Calculated properties

With TPSS, we obtain for Ga<sub>4</sub>PbSi (space group R3m) (+1% uniaxial strain along [0001]) a density of states within about 0.2 eV of the Fermi level of 0.421 states/eV per atom.
Calculations on a sheet of CuClBr (on the lattice of NiClBr) with DFT (PBE) yield a density of states within about 0.2 eV of the Fermi level of 1.141 states/eV per atom, a spin polarisation near the Fermi level of -72.82 % and a largest spin moment on one atom of 0.451 μB.
With BLYP, we obtain for L12 TaCo<sub>3</sub> (+1.5% biaxial strain in the (110) plane, other dimensions held) a density of states within about 0.2 eV of the Fermi level of 1.087 states/eV per atom, a mean Fermi velocity of 2.360 10⁵ m/s, an energy relative to the unstrained cell of 8.909 meV/atom and a mean in-plane stress, positive in tension of 7.262 GPa.
Calculations on MgSnO2 (space group R-3m) (on the lattice of MgZnO2) with WC yield a density of states within about 0.2 eV of the Fermi level of 0.127 states/eV per atom.
With DFT-LDA, we obtain for ZrHfInC (space group P-6m2) (on the lattice of ZrTiInC) a density of states within about 0.2 eV of the Fermi level of 0.271 states/eV per atom.
With rev-vdW-DF2, we obtain for GeGa<sub>2</sub>Te<sub>4</sub> (space group R3m) (-0.8% biaxial strain in the (0001) plane) (remark: doubtful) a density of states within about 0.2 eV of the Fermi level of 0.252 states/eV per atom.
Calculations on ScVGa<sub>2</sub> (space group Pmmm) with SCAN yield a density of states within about 0.2 eV of the Fermi level of 0.591 states/eV per atom and a mean Fermi velocity of 3.265 10⁵ m/s.
With DFT (PBEsol), we obtain for IrPd<sub>2</sub>NiGe<sub>4</sub> (space group Pm) a density of states within about 0.2 eV of the Fermi level of 0.281 states/eV per atom.
With WC, we obtain for CuAuSn<sub>8</sub> (space group C222) (remark: doubtful) a density of states within about 0.2 eV of the Fermi level of 0.462 states/eV per atom.
Calculations on Y<sub>2</sub>PtSnO<sub>6</sub> (space group R-3) (on the lattice of La2PtSnO6) with DFT (PBE) yield a density of states within about 0.2 eV of the Fermi level of 0.704 states/eV per atom.
Calculations on Ba3Al2Si2 (space group Immm) with DFT (PBE) yield a density of states within about 0.2 eV of the Fermi level of 0.445 states/eV per atom.
With DFT (PBEsol), we obtain for Fe<sub>4</sub>Co<sub>3</sub>Ni (space group Cmmm) (-0.75% uniaxial strain along [010]) a density of states within about 0.2 eV of the Fermi level of 0.988 states/eV per atom, a spin polarisation near the Fermi level of -69.40 % and a largest spin moment on one atom of 2.811 μB.
With DFT-LDA, we obtain for Al<sub>3</sub>FeCo<sub>2</sub>Ni<sub>2</sub> (space group I4mm) (+1.6% uniaxial strain along [100]) a density of states within about 0.2 eV of the Fermi level of 0.676 states/eV per atom, a spin polarisation near the Fermi level of -26.80 % and a largest spin moment on one atom of 2.628 μB.
Calculations on BaPd<sub>2</sub>CSe (space group P4mm) with DFT-LDA yield a density of states within about 0.2 eV of the Fermi level of 0.352 states/eV per atom.
With DFT (PBE), we obtain for Ni<sub>3</sub>PtSeTe<sub>3</sub> (space group P3m1) (remark: doubtful) a density of states within about 0.2 eV of the Fermi level of 0.541 states/eV per atom.
Calculations on CoNi3Si4 (space group Pm) (+3% uniaxial strain along [010], other dimensions held) with DFT (PBE) yield a density of states within about 0.2 eV of the Fermi level of 0.305 states/eV per atom and a uniaxial stress, positive in tension of 5.310 GPa.